First-principles data

crystal; space group; functional; formation energy per atom [eV per atom]
BaGeTeO₆; P6̄c2, #188; DFT-PBEsol; -1.9